Simulation summary

Formula  System  Functional  Remark  Result
one Fe interstitial in carbon-doped oxide (SiCOH) with one in four bridges being CH$_2$  most stable site in each amorphous cell, cell-averaged  r2SCAN meta-GGA  not checked against measurements; the glass is a bond-switching model  transition level above valence band (+2/+1) 1.35 eV; transition level above valence band (+1/0) 2.54 eV; transition level above valence band (0/-1) 4.23 eV
amorphous multicomponent oxide with In, Ga and Zn cations in a mole ratio of 4:2:3  O atom (bonded to 1 In, 1 Ga and 1 Zn; 2.89 Å from the defect) at an O vacancy with one H 2.2 Å away (charge -1; as H on metal; the missing O was bonded to 1 In, 1 Ga and 2 Zn; the metals nearest to the vacant site are Zn at 1.4 Å, Ga at 1.5 Å, Zn at 2.0 Å, In at 2.4 Å and Zn at 3.4 Å)  LAK on r2SCAN geometries  such values missed their lab check; a learned potential made the glass; it may ionize in a larger cell; metals trap two of the electrons, and in HSE06 such forms are almost never as stable as charge +1  quadrupole coupling C_Q of ¹⁷O 5.20 MHz
H$_2$O* on hfac-precovered Ir(211) (1.6 hfac/nm²)  1.82 nm² cell, hfac: hexafluoroacetylacetonate  r2SCAN+rVV10//rev-vdW-DF2  the same calculation in rev-vdW-DF2 missed its lab check on clean surfaces  adsorption energy (negative if bound) -1.32 eV
initially bare GaN(10$\bar{1}$0) after substitution of 4.1 N per nm², each by 3 F  A = 0.99 nm² per surface cell  r2SCAN+rVV10  -  mean Bader charge before the modification (lifted surface Ga bonded to 3 F of the added atoms) 1.55 e; mean Bader charge after the modification (lifted surface Ga bonded to 3 F of the added atoms) 2.01 e
a-InGaO (In:Ga = 1:5)  Ga atom (with a share of the trapped electrons; neighbours O at 1.89, 1.95 and 1.98 Å; nearest metal Ga at 2.59 Å; 1.41 Å from the defect) at an O vacancy (charge 0; the missing O was bonded to 3 Ga; nearest metals Ga at 1.4 Å, Ga at 1.6 Å, Ga at 2.8 Å, Ga at 3.2 Å and Ga at 3.4 Å)  r2SCAN ΔSCF  not checked against measurements; a learned potential made the glass  core-level Ga 2p binding-energy shift (relative to its element's mean in the defect-free film) -0.09 eV
hydroxylated wurtzite ZnO(0001) surface with 5.6 OH per nm² in bridge sites  surface Zn atom (bonded to 3 O, and to O of the adsorbate; 1.3 Å below the adsorbate-free surface's top heavy atom) beside the adsorbed product of the step O-H* + Sn(OMe)4 → O-Sn(OMe)3* + MeOH, surface coverage 0.92 nm⁻²  r2SCAN+rVV10  the slab has an unscreened polarization field; the product may have lower forms  shortest bond length Zn-O 1.97 Å; longest bond length Zn-O 2.01 Å; bond length Zn-O (to the adsorbate) 2.01 Å
a shorted capacitor of polar (Pca21) Hf0.5Zr0.5O2 (001) between W(110) electrodes  8 cation planes thick, ordered alloy, bcc W strained to fit the film, abrupt single-domain model, polarization counted from cubic fluorite, with Sc in place of all the outermost cations and 1/2 O removed for each outermost cation at its top interface, polarized away from the top interface  LDA on r2SCAN+rVV10 geometries  not checked against measurements  shift of the top interface's electron barrier from the stoichiometric interface's 0.77 eV
Sr-doped ZnO (P63mc, 1.39% of Zn sites substituted, 5.9×10²⁰ cm⁻³)  periodically doped with neutral impurities, r2SCAN cell parameters from before doping, excluding SOC  TASK on r2SCAN geometries  not checked against measurements  number of free carriers per dopant in the host's bands 0.00